Computed values

hydrogen-modified monolayer MoS<sub>2</sub> with 8.6 H per nm², recoil ejection of H2S from the surface, 1.40 nm² cell, 0 K, one simulation of a 0.1942 eV kick along the outward normal to the whole H<sub>2</sub>S unit, which is anchored by 1 S-Mo bond and whose S sits 0.66 Å below the top atom
functional: r²SCAN molecular dynamics
H<sub>2</sub>S center-of-mass kinetic energy along the surface normal at 57.99 fs: 0.09 eV
H<sub>2</sub>S center-of-mass kinetic energy along the surface normal at 130.59 fs: 0.10 eV
H<sub>2</sub>S center-of-mass kinetic energy along the surface normal at 185.59 fs: 0.23 eV
H<sub>2</sub>S center-of-mass kinetic energy along the surface normal at 225.19 fs: 0.33 eV
H<sub>2</sub>S center-of-mass kinetic energy along the surface normal at 260.39 fs: 0.35 eV
H<sub>2</sub>S center-of-mass kinetic energy along the surface normal at 297.79 fs: 0.33 eV